Calculated properties

Crystal & Symmetry & Case & Functional & Result \\
\hline
BNi₂ & I4/mcm, no. 140 & - & DFT (LDA) & average DOS within approximately ±0.2 eV of the Fermi level 0.589 states/eV per atom \\
CoFeNi & P3m1, no. 156 & - & DFT (PBE) & average DOS within approximately ±0.2 eV of the Fermi level 1.188 states/eV per atom; ⟨vF⟩ 2.523 10⁵ m/s; spin polarization around the Fermi energy -67.56 %; highest spin moment of any atom 2.418 μ_B \\
TiVO4 & Pmn21 & (100) surface, 5.8 Å film & DFT (PBE) & average DOS within approximately ±0.2 eV of the Fermi level 0.235 states/eV per atom; spin polarization around the Fermi energy 98.25 %; highest spin moment of any atom 0.792 μ_B \\
Cu3Au-type MnNi₃ (111) & - & thickness t = 4.0 Å & DFT (PBEsol) & average DOS within approximately ±0.2 eV of the Fermi level 1.164 states/eV per atom; spin polarization around the Fermi energy -55.00 %; highest spin moment of any atom 3.470 μ_B \\